Computed values

crystal  space group  experiment  functional  result
rock-salt SnS  Fm-3m  SnS (Pnma): cohesive energy = 682 kJ/mol (heats of formation); SnS (orthorhombic, Pnma): density = 5.08 g/cm³  r2SCAN+rVV10  ρ_calc 5.19 g/cm^3; E_compound − E_competing phases 90 meV per atom; E_coh per atom 3.70 eV atom⁻¹; electronic DOS g(E_F) 0.01 per eV per atom
Be₂Ti₂ON₂  R-3m, rhombohedral  -  r2SCAN+rVV10  formation energy per atom -1.6 eV atom⁻¹